Simulation summary

At the B3LYP-D4/C-PCM with no outer waters level, [Cr(C₆H₄O₂)(OH)(H₂O)₃]⁰(aq) (octahedral, quartet, ligand bound by 2 phenolic O; ligand, in any protonation state: catecholate) shows a O-H bond length of the most positive H of 0.972 Å, a zero-point energy of 457.4 kJ/mol and a coordination number of Cr of 6.

At the B3LYP-D4/C-PCM with no outer waters level, [Ta(C₆H₄O₂)₂(OH)₂]- in aqueous media (distorted octahedral, singlet, ligand bound by 4 phenolic O; ligand, in any protonation state: catecholate) shows a O-H bond length of the most positive H of 0.968 Å, a zero-point energy of 522.3 kJ/mol and a coordination number of Ta of 6.

At the B3LYP-D4/C-PCM with no outer waters level, [Ru(C₅H₇O₂)(OH)₃(H₂O)]⁰(aq) (octahedral, triplet, ligand bound by 2 carbonyl O; ligand, in any protonation state: acetylacetonate) shows a O-H bond length of the most positive H of 0.973 Å, a zero-point energy of 466.1 kJ/mol and a coordination number of Ru of 6.

At the B3LYP-D4/C-PCM with no outer waters level, [Ce(C₂H₇O₇P₂)(H₂O)₇]³⁺ dissolved in water (tricapped trigonal prismatic, singlet, ligand bound by 2 phosphoryl O, protonated at alcohol O and phosphoryl O ×3; ligand, in any protonation state: 1-hydroxyethane-1,1-diphosphonate) shows a O-H bond length of the most positive H of 0.976 Å, a zero-point energy of 764.3 kJ/mol and a coordination number of Ce of 9.

According to B3LYP-D4/C-PCM with no outer waters, aqueous-phase [Mn(HSO₄)(H₂O)₅]+ (octahedral, sextet, ligand bound by 1 sulfuryl O, protonated at sulfuryl O; ligand, in any protonation state: sulfate) has a O-H bond length of the most positive H of 0.972 Å, a zero-point energy of 393.0 kJ/mol and a coordination number of Mn of 6.

At the B3LYP-D4/C-PCM with no outer waters level, aqueous-phase [Ba(C₂HO₄)(H₂O)₇]+ (tricapped trigonal prismatic, singlet, ligand bound by 2 carboxyl O, protonated at carboxyl O; ligand, in any protonation state: oxalate) shows a O-H bond length of the most positive H of 0.985 Å, a zero-point energy of 518.4 kJ/mol and a coordination number of Ba of 9.

At the B3LYP-D4/C-PCM with no outer waters level, [Ce(C₆H₆NO₆)(H₂O)₅]⁰(aq) (distorted capped square antiprismatic, doublet, ligand bound by 1 amine N and 3 carboxyl O; ligand, in any protonation state: nitrilotriacetate) shows a O-H bond length of the most positive H of 0.970 Å, a zero-point energy of 651.3 kJ/mol and a coordination number of Ce of 9.

According to B3LYP-D4/C-PCM with no outer waters, aqueous-phase [Fe(C₄H₂O₄)(H₂O)₄]+ (octahedral, sextet, ligand bound by 2 carboxyl O; ligand, in any protonation state: maleate) has a O-H bond length of the most positive H of 0.973 Å, a zero-point energy of 417.0 kJ/mol and a coordination number of Fe of 6.

According to B3LYP-D4/C-PCM with no outer waters, [Cd(C₄H₄O₆)(OH)(H₂O)₂]- in aqueous media (distorted octahedral, singlet, ligand bound by 2 alcohol OH and 1 carboxyl O, protonated at coordinated alcohol O ×2; ligand, in any protonation state: L-tartrate) has a O-H bond length of the most positive H of 0.971 Å, a zero-point energy of 398.2 kJ/mol and a coordination number of Cd of 6.

According to B3LYP-D4/C-PCM with no outer waters, [Ru(C₂H₅O₇P₂)(OH)(H₂O)₂]⁰(aq) (octahedral, triplet, ligand bound by 1 alcohol O and 2 phosphoryl O, protonated at phosphoryl O ×2; ligand, in any protonation state: 1-hydroxyethane-1,1-diphosphonate) has a O-H bond length of the most positive H of 0.975 Å, a zero-point energy of 424.6 kJ/mol and a coordination number of Ru of 6.

At the B3LYP-D4/C-PCM with no outer waters level, [Bi(NH₂OH)(OH)(H₂O)₆]2+ (solvent: water) (distorted dodecahedral, singlet, ligand bound by 1 amine N, protonated at O on N; ligand, in any protonation state: hydroxylamine) shows a O-H bond length of the most positive H of 0.972 Å, a zero-point energy of 523.2 kJ/mol and a coordination number of Bi of 8.

According to B3LYP-D4/C-PCM with no outer waters, aqueous-phase [Co(C₅H₇O₂)(OH)(H₂O)₃]+ (octahedral, singlet, ligand bound by 2 carbonyl O; ligand, in any protonation state: acetylacetonate) has a O-H bond length of the most positive H of 0.973 Å, a zero-point energy of 534.4 kJ/mol and a coordination number of Co of 6.